Calculated properties

r2SCAN+rVV10 run on F-terminated amorphous HfO2 (6.7 F nm⁻²), bis(ethylcyclopentadienyl)ruthenium adsorbed on a full inhibitor layer of aniline (bound by aniline → aniline*; 3.3 per nm²), less one molecule per cell,, lateral cell area: 1.19 nm² (remark: not checked against measurements; one patch of a glass that a learned potential made; the slab has a lower form) finished: adsorption energy for molecular (undissociated) adsorption, negative if favorable = -1.10 eV
rev-vdW-DF2//r2SCAN+rVV10 run on amorphous SiO2 surface bearing 4.1 OH groups per nm², reaction O-H* + Y(MeCp)3 → O-Y(MeCp)2* + MeCpH (Y(MeCp)3 = tris(methylcyclopentadienyl)yttrium) at a full inhibitor layer of (dimethylamino)trimethylsilane (bound by SiMe3(NMe2) + H* → SiC3H9* + C2H7N; 2.8 per nm²), lateral cell area: 1.45 nm² (remark: not checked against measurements; a spectator ligand has slipped on or left its metal; one patch of a glass that a learned potential made; the slab has a lower form) finished: apparent activation energy relative to the separated reactants = 2.68 eV, activation barrier relative to the adsorbed state = 3.37 eV, transition-state destabilization by the inhibitor (positive if raised), inhibited minus uninhibited surface at their respective best sites = 3.43 eV
transition-state theory on r2SCAN+rVV10 run on clean (100) surface of TiN, RuO4 adsorbed on a full inhibitor layer of benzaldehyde (bound by benzaldehyde → benzaldehyde*; 2.2 per nm²), lateral cell area: 1.78 nm² (remark: not checked against measurements; with estimated vibrations) finished: molecular desorption activation energy from the local Arrhenius slope at 250 °C = 6.32 eV, log10(A_des / s⁻¹) for molecular desorption at 250 °C = 17.8, log10 of the rate coefficient for molecular desorption in s⁻¹ at 150 °C = -57.5, log10 of the rate coefficient for molecular desorption in s⁻¹ at 250 °C = -43.1, log10 of the rate coefficient for molecular desorption in s⁻¹ at 350 °C = -33.3
transition-state theory on optB88-vdW//r2SCAN+rVV10 run on Ru(0001) with a (2×2) overlayer of 0.25 ML O in hcp hollow sites, reaction [C4H9S]* + HfCl4 → Cl* + [C4H9S]HfCl3* at a full inhibitor layer of butanethiol (bound by BuSH → C4H9S* + ½ H2; 5.7 per nm²), less one molecule per cell,, 1.76 nm² supercell, gas pressure 10 Pa (remark: not checked against measurements; from a constrained structure, not a true saddle; the reference layer relaxed to a lower form; the top may be a constrained point on the way into the layer; with estimated vibrations) finished: log10 of the first-order rate constant for reaction of the adsorbed species, in s⁻¹, at 250 °C = -7.7
transition-state theory on optB88-vdW//r2SCAN+rVV10 run on bare tungsten(110), dimethylbis(methylcyclopentadienyl)hafnium adsorbed on a full inhibitor layer of bis(dimethylamino)dimethylsilane (bound by SiMe2(NMe2)2 → SiC4H12N* + C2H6N*; 1.3 per nm²), less one molecule per cell,, 1.48 nm² supercell, gas pressure 10 Pa (remark: not checked against measurements; the inhibitors move aside, over an unknown barrier; with estimated vibrations) finished: lg θ_eq for molecular adsorption at 250 °C, with no reactions considered = -0.4